DFT results

Task: estimate the rSCAN result for the (10-10) surface of 4H-Cu (P63/mmc) (4.5 Å film).
Answer: calculated energy band gap 0.00 eV
In the lab, bulk Cu (Fm-3m) shows a band gap of 0 eV (a metal, no gap).

Task: estimate the HSE06@PBE result for a (110) film of CdSe (about 13 Å thick).
Answer: ionisation energy 6.25 eV

Q: What does GGA-PBEsol give for Sr2HfTiO6 (No. 123)?
A: The heat of formation is -3.36 eV per atom.

Task: estimate the PET-MAD-S 1.6 (machine-learned potential) result for In3Ga3Al2N8 (No. 8).
Answer: V/N 12.6 A^3/atom

Task: estimate the GGA-PBE result for Sr2Pb2Bi3Cl3 (No. 8).
Answer: avg. distance from Bi to its 6 NNs 3.397 Å

Task: estimate the PBE+D3 result for BaIn4 (I4/mmm).
Answer: density of electronic states g(E) within roughly 0.4 eV on either side of the Fermi level 0.303 states/eV per atom

Q: What does PBE+D3(BJ) give for a neutral Te vacancy defect (site 1 of 4) in BiSbSTe2 (No. 1) (30-atom supercell)?
A: The average outward relaxation of the first-neighbor shell around the defect is -0.248 Å and the maximum host-atom displacement Δr_max is 0.511 Å.

Q: What does rev-vdW-DF2 give for Mo3CrN4 (P-6m2) (remark: doubtful)?
A: The density of electronic states g(E) within roughly 0.4 eV on either side of the Fermi level is 0.555 states/eV per atom.

Q: What does GGA-PBE give for substitutional Mg on the Al site (6-fold site) in Sc3YAl2N6 (No. 5) (1/6 substitution)?
A: The cell length a is 5.435 Å, the b lattice parameter is 9.658 Å, the cell length c is 5.441 Å, the ⟨d_NN⟩ (dopant site, 6-fold coordination) is 2.300 Å and the relative change in volume per atom is 0.234 %.

Q: What does GGA-PBEsol give for HfTa3Se7O (No. 25)?
A: The heat of formation is -0.92 eV per atom.

Q: What does LDA give for KLaTi2O6 (I-42m) (remark: doubtful: it includes the strain energy of another functional's geometry)?
A: The heat of formation is -3.38 eV per atom.

Q: What does GGA-PBEsol give for a neutral N vacancy (site 2 of 3) in Al4GaN5 (R-3m) (40-atom cell)?
A: The calculated widest gap in the density of states around E_F is 1.930 eV and the calculated occupied-unoccupied gap is 0.000 eV.

Task: estimate the r²SCAN result for a neutral C vacancy (site 3 of 3) in Hf2Ti4C3N3 (P1) (24-atom cell).
Answer: average outward relaxation of the first-neighbor shell around the defect 0.093 Å and maximum host-atom displacement Δr_max 0.111 Å

Q: What does PET-OMat-S (machine-learned potential) give for NbW6 (No. 12) (remark: without LO-TO splitting)?
A: The highest-frequency Γ mode without LO–TO splitting is 243 cm^-1.

Q: What does HSE06@PBE give for substitutional As on the S site (site 2 of 3) in Li2CdSnS4 (No. 31) (1/16 substitution)?
A: The calculated widest gap in the density of states around E_F is 1.596 eV, the calculated occupied-unoccupied gap is 1.596 eV, the net magnetic moment of the simulation cell (spin only) is 1 μ_B and the maximum site-projected spin moment is 0.290 μ_B.
Measurements on undoped Li2CdSnS4 (orthorhombic, Pmn21) find a band gap of 3.26 eV.

Q: What does GGA-PBE give for rock-salt PbSe (No. 225) (remark: doubtful: it includes the strain energy of another functional's geometry)?
A: The heat of formation is -0.58 eV per atom.
In experiments on it, the formation enthalpy is -102.9 kJ/mol (298 K).

Q: What does PBE+D3(BJ) give for a neutral Sn vacancy defect (site 3 of 3) in Sn3ZnO4 (No. 2) (32-atom supercell)?
A: The calculated widest gap in the density of states around E_F is 1.092 eV and the calculated occupied-unoccupied gap is 0.203 eV.

Task: estimate the GGA-PBE result for In2Ga2SbP3 (R3m).
Answer: calculated density 4.677 g/cm^3, average distance from each atom to its closest neighbor 2.475 Å, cell length a 4.188 Å, cell length c 40.94 Å, avg. distance from P to its 4 NNs 2.526 Å and avg. distance from Sb to its 4 NNs 2.680 Å

Q: What does GGA-PBEsol give for the (100) surface of ZrPtSi2 (Pmn21) (8.1 Å film)?
A: The average distance from each atom to its closest neighbor is 2.525 Å, the slab thickness between the outermost nuclei is 6.266 Å and the shortest interatomic distance d_min is 2.451 Å.

Task: estimate the rev-vdW-DF2 result for a sheet of BAs (P3m1) (1 layer).
Answer: electron affinity (EA) 4.28 eV

Q: What does LDA give for Mg5ZnO6 (No. 10)?
A: The calculated widest gap in the density of states around E_F is 3.485 eV and the calculated occupied-unoccupied gap is 3.485 eV.

Task: estimate the GGA-PBEsol result for CoPtSi2(010) (No. 26) (5.9 Å thin film).
Answer: density of electronic states g(E) within roughly 0.2 eV on either side of the Fermi level 0.463 states/eV per atom

Q: What does GGA-PBE give for MgGeN2(11-20) (No. 156) (9.7 Å thin film)?
A: The ionisation energy is 4.84 eV.

Task: estimate the GGA-PBE result for L12 PtNi3(111) (8.4 Å thin film).
Answer: average distance from each atom to its closest neighbor 2.542 Å, slab thickness between the outermost nuclei 6.348 Å and shortest interatomic distance d_min 2.524 Å

Q: What does GGA-PBEsol give for InGaAlSb3(010) (No. 8) (6.6 Å thin film)?
A: The γ_surf is 0.52 J m-2.

Task: estimate the HSE06 result for the (11-20) surface of In3GaN4 (R3m) (6.9 Å film).
Answer: electron affinity (EA) 4.34 eV

Q: What does r²SCAN give for a neutral Si vacancy (site 2 of 2) in HfZrSi2O8 (I-4m2) (36-atom cell)?
A: The net magnetic moment of the simulation cell (spin only) is 4 μ_B and the maximum site-projected spin moment is 0.831 μ_B.

Q: What does EAM (force field) give for NiCuAl(010) (No. 8) (4.1 Å thin film)?
A: The γ_surf is 1.66 J m-2.

Task: estimate the PET-MAD-S 1.6 (machine-learned potential) result for MgCd3Zn4Se8 (No. 156).
Answer: heat of formation -0.88 eV per atom

Q: What does GGA-PBE give for ordered Ta0.5Nb0.5P(010) (No. 8) (5.0 Å thin film)?
A: The γ_surf is 2.70 J m-2.

Task: estimate the GGA-PBEsol result for ordered Mg0.5Cd0.5Se(110) (No. 122) (17.0 Å thin film).
Answer: average distance from each atom to its closest neighbor 2.563 Å, slab thickness between the outermost nuclei 15.32 Å and shortest interatomic distance d_min 2.506 Å

Q: What does revPBE+D3(BJ) give for the neutral S self-interstitial in ordered SrSe0.75S0.25 (No. 221) (32-atom supercell, elemental reference states)?
A: The formation energy is 0.76 eV.